Formula, Symmetry, Case, Theory, Remark, Result
the reaction Ru(chd)(CO)3* + O* → Ru(chd)(CO)2* + CO2* on Ru(0001) precovered with 5.0 O per nm², -, "1.59 nm² cell, chd: 1,3-cyclohexadiene", harmonic transition-state theory on rev-vdW-DF2, "this method missed its lab check on clean surfaces' barriers; the barrier may be too low, as DFT didn't follow the whole path; DFT didn't follow the whole path; may be too fast, as any rise to the separated fragments isn't counted", "log10 of the forward rate constant in s⁻¹ (200 °C, per site at unit coverages) -4.3; log10 of the forward rate constant in s⁻¹ (300 °C, per site at unit coverages) -1.2; log10 of the forward rate constant in s⁻¹ (400 °C, per site at unit coverages) 1.0"
the gas-phase dissociative electron attachment e⁻ + RuHCl → RuH + Cl⁻, -, -, CCSD(T)//ωB97X-D3(BJ), not checked against measurements; a ground state's spin is unsure, thermochemical threshold energy at 0 K 0.01 eV
loss of O⁻ from ClCO on gas-phase electron attachment to leave neutral CCl, -, -, r²SCAN-D4//ωB97X-D3(BJ), not checked against measurements, thermochemical threshold energy at 0 K 5.91 eV
MgAl2O4 in non-crystalline form, -, "reaction Mg-O + H2O → Mg-OH + H-O of one molecule with one Mg-O bond, at one 2.14 Å bond picked for a low product, with the attacked Mg bonded to 5 O, and the leaving O to 2 Al and 2 Mg at angles of 106°, 116° and 130° to the bond, with the molecule beside it, before it reacts", r²SCAN+rVV10, a learned potential made the glass; other bonds change too, Bader charge of the attacked Mg 1.68 e; Bader charge of the leaving O -1.65 e; Bader charge of the molecule's O -1.43 e; Bader charge of the transferred H 0.63 e
"methylated amorphous SiO2 (a model of SiOCH), with 2.8 Si-CH3 and 1.4 OH per nm², carrying the product of O-H* + Ru(EtCp)(dmpd) → O-Ru(EtCp)* + Hdmpd", -, "H2 adsorbed, 1.45 nm² supercell", transition-state theory on ωB97M-V//r²SCAN+rVV10, not checked against measurements; one patch of a glass that a learned potential made; the precursor's own reaction is doubtful; the slab may have a lower form, Arrhenius activation energy of molecular desorption (250 °C) 0.37 eV; log10 of the rate constant of molecular desorption in s⁻¹ (150 °C) 10.9; log10 of the rate constant of molecular desorption in s⁻¹ (250 °C) 11.7; log10 of the rate constant of molecular desorption in s⁻¹ (350 °C) 12.3; log10 of the rate constant of molecular desorption in s⁻¹ (450 °C) 12.7
one Mo adatom on unsupported monolayer 1H-MoS2 with both S sites of one vertical column occupied by O, -, at its most stable site, r²SCAN+rVV10, -, Hirshfeld moment of Mo 0.00 μB; net spin moment 0 μB
RuSi, Pm-3m, "randomly placed Si atoms on Ru sites, 11.8 per 100 lattice sites, or 24% of the Ru sites", r²SCAN on PBEsol geometries, "the lattice partly rebuilt itself on relaxing; a cell changed shape, which a film might not allow; not fully relaxed", rough share of the projected density of states at the Fermi level (on Si) 21 %; rough share of the projected density of states at the Fermi level (on Ru) 79 %
SiC (carborundum), "F-43m, #216", "1/6[11-2](111) slip, glide set, 2% biaxial compressive strain in the slip plane", PBEsol on r²SCAN geometries, not checked against measurements, unstable stacking fault energy (relaxed only along the normal) 3181 mJ/m²; fault energy after the whole slip (relaxed only along the normal) -23.5 mJ/m²
the reactant complex of the gas-phase protolysis SnCl4 + CH3OH → Sn(CH3O)Cl3 + HCl, -, singlet, PW6B95-D3(BJ)//ωB97X-D3(BJ), not checked against measurements, enthalpy at 298 K relative to the separated reactants -35.5 kJ/mol
amorphous InGaZnO_x (In/Ga/Zn molar ratio 1/1/2), -, "Zn atom (neighbours O at 1.91, 1.94 and 2.04 Å; H at 1.68 Å; nearest metal Zn at 2.72 Å; 1.68 Å from the defect) at an O vacancy holding one H (charge +1; as H on metal; the missing O was bonded to 1 In, 1 Ga and 2 Zn; nearest metals Zn at 2.0 Å, Zn at 2.0 Å, In at 2.2 Å, Ga at 2.5 Å and Zn at 3.4 Å)", DFT-r2SCAN, "not checked against measurements; a learned potential made the glass; without the cell's charged background, about 0.2 eV higher per unit of positive charge; with the core hole its sign may differ", initial-state Zn 1s binding-energy shift (relative to its element's mean in the defect-free film) 0.95 eV; initial-state Zn 1s binding-energy shift (relative to the same atom without the defect) 0.87 eV
bare (110) face of tungsten, -, "MoO2Cl2 adsorbed, 1.13 nm² supercell", transition-state theory on optB88-vdW//r²SCAN+rVV10, not checked against measurements; the adsorbed molecule has a nearly broken bond, Arrhenius activation energy of molecular desorption (250 °C) 4.46 eV; log10 of the rate constant of molecular desorption in s⁻¹ (150 °C) -35.1; log10 of the rate constant of molecular desorption in s⁻¹ (250 °C) -24.9; log10 of the rate constant of molecular desorption in s⁻¹ (350 °C) -18.0; log10 of the rate constant of molecular desorption in s⁻¹ (450 °C) -13.1
amorphous In-Zn oxide (In:Zn = 1:5), -, "O atom (bonded to 1 In and 3 Zn at 1.98 to 2.22 Å), defect-free, quenched sample 1", r²SCAN with semicore states, such values missed their lab check; a learned potential made the glass, quadrupole coupling C_Q of ¹⁷O 1.94 MHz
epitaxial Al strained to the in-plane lattice of Pt(100), -, -, r²SCAN+rVV10, this method missed its lab check on wetting, "energy per atom to add monolayer 1 from the unstrained bulk metal (negative if it wets) -1.48 eV; energy per atom to add monolayer 2 from the unstrained bulk metal -0.30 eV; energy per atom to add monolayer 3 from the unstrained bulk metal -0.01 eV; change in surface energy from the first monolayer, against the bulk metal -3.07 J/m²; binding energy per atom of the first monolayer against free atoms (positive if bound) 5.22 eV; energy per atom to bury the first monolayer under the substrate's top layer -1.44 eV"
"Si(110):H, one H on each top Si atom, after substituting Br for 2.4 H per nm²", -, "removal of one surface atom as SiBr(g), 1.25 nm² surface cell", RPBE//r²SCAN+rVV10, not checked against measurements; an upper bound, "removal energy (at the easiest site found, with any ligands taken from the surface) 4.44 eV"
amorphous In-Ga-O with In:Ga = 1:5, -, "Ga atom (neighbours O at 1.83, 1.83, 1.90 and 1.93 Å; nearest metal Ga at 2.82 Å; 3.17 Å from the defect) at interstitial H (charge +1; as a hydroxyl; nearest metals Ga at 2.5 Å, Ga at 2.5 Å, Ga at 2.7 Å, Ga at 2.8 Å and Ga at 3.1 Å)", r²SCAN ΔSCF, "not checked against measurements; a learned potential made the glass; without the cell's charged background, about 0.2 eV higher per unit of positive charge", core-level Ga 2p binding-energy shift (relative to its element's mean in the defect-free film) 0.50 eV
gas-phase TiOF fragmenting into TiO and atomic fluorine, -, -, PBE0-D3(BJ)//ωB97X-D3(BJ), not checked against measurements, bond dissociation energy at 0 K 5.68 eV